DFT results

| compound | space group | case | functional | result |
|---|---|---|---|---|
| monoclinic Pt₃Si | - | -0.75% biaxial strain in the (001) plane | CHGNet 0.3.0 (machine-learned potential) | volume 15.3 Å³ per atom |
| SnNiCo₂ | P4/mmm, no. 123 | - | PBEsol+SOC | magnetic moment 0.53 μB per atom |
| Au₆Si | P4/mmm, no. 123 | - | AM05 | volume 17.4 Å³ per atom |
| PtFeBa₂O₆ | Fm3̄m, no. 225 | +0.8% biaxial strain in the (110) plane | HSE06 hybrid DFT | largest spin moment on one atom 4.126 μB |
| Zn₂PdCuTi₈ | I4/mmm, no. 139 | - | PET-OMAD-S (machine-learned potential) | formation energy -0.23 eV per atom |
| In₃CuMn₂ | P4/mmm, no. 123 | - | r2SCAN meta-GGA | volume 17.9 Å³ per atom |
| Fe₄Mo₃NbTi₄ | P2/m, no. 10 | at 16 GPa | GGA-PBEsol | density of states within about 0.4 eV of the Fermi level 1.026 states/eV per atom |
| Al₂AgPd₆ | Fmmm, no. 69 | - | HSE12s | calculated band gap 0.00 eV |
| NaSnF2Br | P21/m | - | r2SCAN meta-GGA | hole mass (harmonic mean over directions) 1.264 m_e |
| Sn3O4 | P21/c | +1.5% uniaxial strain along [001], other dimensions held | rev-vdW-DF2 | energy relative to the unstrained cell 1.103 meV/atom; uniaxial stress, positive in tension 1.738 GPa |
| WPt6Zn | P4/mmm | - | DFT-LDA | density of states within about 0.2 eV of the Fermi level 0.530 states/eV per atom |
| ordered In₀.₆Ga₀.₄Sb | C2/m, no. 12 | - | GGA-PBEsol | density of states within about 0.2 eV of the Fermi level 0.573 states/eV per atom |